First-principles data

According to r2SCAN with HSE06 band edges, Co_i in zinc-blende aluminum phosphide (remark: a lower state may be missing) has a zero-phonon line for hole capture in charge state 0 of 1.74 eV, a structural relaxation energy after a defect of charge 0 captures a hole of 0.32 eV and a photoluminescence linewidth at 300 K for recombination of a valence-band hole with the defect in charge state 0 of 0.32 eV.
According to r2SCAN with HSE06 band edges, Rh_Si in alpha-silicon nitride (Wyckoff 6c, CN = 4 (N), d_avg = 1.74 Å) has a ZPL energy for electron capture by the 0 charge state of 3.25 eV, a lattice relaxation energy for electron capture by the 0 charge state of 0.69 eV, an average phonon energy for electron capture in charge state 0 of 99 meV, a lower-bound estimate of the Huang–Rhys parameter S for electron trapping in charge state 0 of 6.9, a classical energy barrier to non-radiative electron capture by the defect in charge state 0 of 2.39 eV and a PL band width W(300 K) for electron capture by the 0 state of 0.63 eV.
According to r2SCAN with HSE06 band edges, Sb_Hf in HfZrO4 (HZO) (P21) (atomically ordered alloy) (remark: this method missed its lab check on levels) has a zero-phonon line for hole capture in charge state -1 of 2.95 eV, a structural relaxation energy after a defect of charge -1 captures a hole of 1.00 eV, a mean energy of the phonons coupled to hole capture by a centre of charge -1 of 64 meV, a Huang–Rhys factor (lower bound) for hole capture in the -1 charge state of 15.6, a classical nonradiative hole-trapping barrier (defect charge -1 before capture) of 0.96 eV and a photoluminescence linewidth at 300 K for recombination of a valence-band hole with the defect in charge state -1 of 0.65 eV.
According to r2SCAN with HSE06 band edges, W_i in ScAl7N8 (Cm) (atomically ordered alloy) (remark: a lower state may be missing) has a zero-phonon line for hole capture in charge state +1 of 2.96 eV, a structural relaxation energy after a defect of charge +1 captures a hole of 0.58 eV, a mean energy of the phonons coupled to hole capture by a centre of charge +1 of 78 meV, a Huang–Rhys factor (lower bound) for hole capture in the +1 charge state of 7.5, a classical nonradiative hole-trapping barrier (defect charge +1 before capture) of 2.44 eV and a photoluminescence linewidth at 300 K for recombination of a valence-band hole with the defect in charge state +1 of 0.52 eV.
At the DD-RSH-CAM level, S_N in hexagonal boron nitride (remark: this method missed its lab check on levels) shows a zero-phonon line for hole capture in charge state 0 of 4.85 eV, a structural relaxation energy after a defect of charge 0 captures a hole of 0.63 eV, a mean energy of the phonons coupled to hole capture by a centre of charge 0 of 97 meV, a Huang–Rhys factor (lower bound) for hole capture in the 0 charge state of 6.4, a classical nonradiative hole-trapping barrier (defect charge 0 before capture) of 7.12 eV and an emission maximum assuming radiative hole capture by a center of charge 0 of 4.22 eV.
At the r2SCAN+rVV10 with HSE06 band edges level, Zr_Mo in rhombohedral molybdenum disulfide shows a zero-phonon line for hole capture in charge state -2 of 0.72 eV, a structural relaxation energy after a defect of charge -2 captures a hole of 0.02 eV and a photoluminescence linewidth at 300 K for recombination of a valence-band hole with the defect in charge state -2 of 0.07 eV.
At the r2SCAN with HSE06 band edges level, W_Al in GaAl7N8 (Cm) (ordered alloy, Wyckoff position 4b, coordinated by 4 N at an average distance of 1.89 Å) shows a ZPL energy for electron capture by the +2 charge state of 2.93 eV, a lattice relaxation energy for electron capture by the +2 charge state of 0.68 eV, an average phonon energy for electron capture in charge state +2 of 93 meV, a lower-bound estimate of the Huang–Rhys parameter S for electron trapping in charge state +2 of 7.4, a classical energy barrier to non-radiative electron capture by the defect in charge state +2 of 1.84 eV and a PL band width W(300 K) for electron capture by the +2 state of 0.61 eV.
According to hybrid DFT (HSE06), Cr_Mg in MgO (magnesium oxide) (remark: this method missed its lab check on levels) has a zero-phonon line for hole capture in charge state 0 of 4.46 eV, a structural relaxation energy after a defect of charge 0 captures a hole of 1.62 eV, a mean energy of the phonons coupled to hole capture by a centre of charge 0 of 70 meV, a Huang–Rhys factor (lower bound) for hole capture in the 0 charge state of 23.2, a classical nonradiative hole-trapping barrier (defect charge 0 before capture) of 1.25 eV and an emission maximum assuming radiative hole capture by a center of charge 0 of 2.84 eV.
At the r2SCAN+rVV10 with HSE06 band edges level, Au_W in 2H-tungsten diselenide (P63/mmc) shows a zero-phonon line for hole capture in charge state -1 of 0.89 eV, a structural relaxation energy after a defect of charge -1 captures a hole of 0.06 eV and a photoluminescence linewidth at 300 K for recombination of a valence-band hole with the defect in charge state -1 of 0.13 eV.
According to DD-RSH-CAM, Al_Ba in tetragonal barium titanate (remark: the perfect host is probably unstable at 0 K; this method missed its lab check on levels) has a zero-phonon line for hole capture in charge state 0 of 3.65 eV, a structural relaxation energy after a defect of charge 0 captures a hole of 0.96 eV, a mean energy of the phonons coupled to hole capture by a centre of charge 0 of 83 meV, a Huang–Rhys factor (lower bound) for hole capture in the 0 charge state of 11.6, a classical nonradiative hole-trapping barrier (defect charge 0 before capture) of 1.86 eV and an emission maximum assuming radiative hole capture by a center of charge 0 of 2.68 eV.
According to r2SCAN+rVV10 with HSE06 band edges, Cr_W in 2H-tungsten disulfide (remark: this method missed its lab check on levels) has a zero-phonon line for hole capture in charge state -1 of 1.15 eV.
At the hybrid DFT (HSE06) level, B on O's site in MgAl2O4 spinel (Fd-3m) shows a zero-phonon line for hole capture in charge state +2 of 3.84 eV, a structural relaxation energy after a defect of charge +2 captures a hole of 1.69 eV, a mean energy of the phonons coupled to hole capture by a centre of charge +2 of 90 meV, a Huang–Rhys factor (lower bound) for hole capture in the +2 charge state of 18.8, a classical nonradiative hole-trapping barrier (defect charge +2 before capture) of 0.69 eV and an emission maximum assuming radiative hole capture by a center of charge +2 of 2.16 eV.